otherwise H-covered Si(001)-2×1 with rebonded SB steps, reaction Si3H8(g) → Si2H5* + SiH3* (dissociative adsorption) at the two atoms of the upper terrace's last dimer (bare Si and bare Si), 4.73 nm² cell
functional: r²SCAN+rVV10
Si-Si distance at the transition state (a bond that the reaction forms, shorter of two): 2.62 Å
Si-Si distance at the transition state (a bond that the reaction forms, longer of two): 2.88 Å
d(Si–Si) at the TS (bond cleaved): 2.49 Å
lower bound on the imaginary vibrational wavenumber of the transition state: 145 cm⁻¹